DFT results

With PBEsol on rescaled r²SCAN geometries, we obtain for N migration by the interstitial mechanism in WC (P-6m2) (at rest N takes a site of C and pushes that atom out) (remark: not checked against measurements; a lower path may have been missed) a classical energy barrier to three-dimensional migration (no ZPE) of 2.40 eV and an activation energy for three-dimensional migration including r2SCAN zero-point energy of 2.33 eV.